- Ga3Cu4ScO8 [P2/m, no. 10], Cd_Ga (site 3 of 3), 1 out of 6: r2SCAN+D3(BJ)-ATM energy of substitution 3.0 eV
- In5Rh6La [Cmmm, no. 65], (010) face, 20.4-Å-thick slab: HISS (remark: doubtful: it includes the strain energy of another functional's geometry) surface energy γ 1.5 J m-2
- YCaS2 [P4/mmm, no. 123], (110) face, 8.3-Å-thick slab: DFT-LDA (remark: doubtful) E_vac − E_F 2.5 eV
- RuMnScSi2 [I-4m2, no. 119], (100) face, 5.8-Å-thick slab: r2SCAN+rVV10 magnetization M 0.7 μ_B/atom
- gersdorffite-Pca21 (nickel sulfarsenide), (010) face, 11.2-Å-thick slab: DFT-LDA (remark: doubtful: it includes the strain energy of another functional's geometry) surface energy γ 1.0 J m-2
- RuAl5 [I4/mcm], neutral Al vacancy (2-fold site), 24-atom cell, Ru-rich: GGA-PBEsol formation enthalpy 1.8 eV
- VPbBaO4 [Cmcm, no. 63]: GGA-PBEsol mean atomic volume 14 Å³ per atom
- GaBP2 [P3m1], (11-20) surface, 8.7 Å film: GGA-PBEsol EA 4.4 eV
- nickel [R-3m, no. 166], (10-11) face, 10.5-Å-thick slab: HSE (remark: doubtful) E_vac − E_F 4.3 eV; vs measured: Ni (fcc, Fm-3m): work function = 5.15 eV
- Ru5NbTi4 [P4/mmm, no. 123], (110) face, 6.5-Å-thick slab: r²SCAN surface energy γ 2.7 J m-2
- ordered Rb0.5Li0.5Br [P4/nmm, no. 129], (100) face, 10.0-Å-thick slab: HSE VBM depth below vacuum 7.0 eV
- vanadium dioxide [Cmcm, no. 63], (110) face, 14.0-Å-thick slab: WC (remark: doubtful: it includes the strain energy of another functional's geometry) surface energy γ 1.2 J m-2
- PdMnS2 [R-3m, no. 166], (10-10) face, 5.4-Å-thick slab: vdW-DF-C09 magnetization M 0.5 μ_B/atom
- Sn3Pd2IrLa3 [P-62m, no. 189], Sn_i (q = 0), cell size N_atoms = 27: GGA-PBEsol density of states N(E) averaged over approximately E_F ± 0.4 eV 0.390 states/eV per atom
- V2Nb4CN5 [P3m1, no. 156], O_i (q = 0), cell size N_atoms = 48: GGA-PBEsol density of states N(E) averaged over approximately E_F ± 0.4 eV 0.350 states/eV per atom
- Al5Co2Ta [I4/mmm, no. 139], (100) face, 3.9-Å-thick slab: HSE calculated band gap E_g 0.0 eV
- Cu4PdSr2Sb3 [P-4m2, no. 115], Ar_i (q = 0), cell size N_atoms = 30: GGA-PBEsol density of states N(E) averaged over approximately E_F ± 0.4 eV 0.288 states/eV per atom
- ZnCd5S2Te4 [Pm, no. 6], V_S (q = 0) (site 2 of 2), supercell size: 24 atoms, reference: pure elements: GGA-PBEsol formation enthalpy 2.6 eV
- CsRbAg2ZrTe4 [P2], neutral Ag-on-Zr antisite, 36-atom cell, from the pure elements: GGA-PBEsol (remark: doubtful) formation enthalpy 4.4 eV
- ordered Mg0.4Zn0.6S0.8Se0.2 [Imm2, no. 44], V_Zn (q = 0) (site 1 of 3), cell size N_atoms = 30: r²SCAN calculated maximum bandgap in the neighbourhood of the Fermi energy 2.463 eV, calculated occupied-unoccupied gap 0.000 eV
- AlAg2BaSe4 [I222, no. 23]: r2SCAN+D3(BJ)-ATM density of states N(E) averaged over approximately E_F ± 0.4 eV 0.306 states/eV per atom
- SnIn6Ca [P4/mmm, no. 123], Mg_In (site 1 of 2), 1 out of 24: HSE energy of substitution 0.0 eV
- Ga2AlIr2La2 [Cm, no. 8]: r²SCAN isotropic aggregate V_S 2.024 km/s, elastic Debye temperature θ_D 246.0 K
- AlMn5Nb4 [P4/mmm, no. 123], (110) face, 4.3-Å-thick slab: r²SCAN (remark: doubtful: it includes the strain energy of another functional's geometry) surface energy γ 1.9 J m-2
- CoAs2O6 [P-31m, no. 162], (10-11) face, 6.1-Å-thick slab: EV93 (remark: not the ground state) calculated band gap E_g 1.1 eV
- Ta2PdSe6 [C2/m], P substituting for Se (site 2 of 3), 1 in 18: r2SCAN+D3(BJ) unit-cell parameter a 12.51 Å, unit cell dimension b 3.368 Å, c 10.40 Å, ⟨d⟩ from the doped site to its 3 NNs 2.432 Å, relative change in volume per atom -1.046 %
- AuLaS2 [C2/m, no. 12]: GGA-PBEsol calculated direct band gap 1.391 eV
- Nb2ZrC2 [Immm, no. 71], (100) face, 9.7-Å-thick slab: HSE E_vac − E_F 3.4 eV
- Ni5Mn2Ge [Pbam, no. 55], Co_Ni (site 3 of 3), 1 out of 20: r²SCAN density of states N(E) averaged over approximately E_F ± 0.4 eV 0.425 states/eV per atom, spin polarization ratio near the Fermi energy -12.01 %, net magnetic moment of the simulation cell (spin only) 41.84 μ_B, largest local spin magnetic moment μ_spin 3.718 μ_B
- ZrI2Cl [Amm2, no. 38]: PET-OMat-S+D3(BJ) (machine-learned potential) K_0 13 GPa
- U2SiGeO7N [C2, no. 5], pair in the middle configuration: MACE-MPA-0 (machine-learned potential) E_int of the pair (< 0 for attraction) 0.059 eV
- Ir3Cu [P4/mmm], neutral Cu-on-Ir antisite (next to 12 Ir), 32-atom cell: HSE density of states N(E) averaged over approximately E_F ± 0.4 eV 0.628 states/eV per atom